Calculated properties

hydroxylated (101) face of α-cristobalite SiO2 with 4.9 OH nm⁻² present as single silanols, band of the torsion of OH bonded to Si (mixed with the bend of OH bonded to Hf; the lower in wavenumber of 2 such; one mode per cell) at the reacting site after the step Hf-O-H* + InMe3 → Hf-O-InMe2* + CH4 (earlier: HfCl4 binds at O-H and loses Cl as HCl, then H2O replaces the grafted group's Cl with OH, releasing HCl (three times)), 1.6 nm² cell by r²SCAN+rVV10 (remark: not checked against measurements; the product may have lower forms) -> infrared intensity (per cell, field normal to the surface) 15 km/mol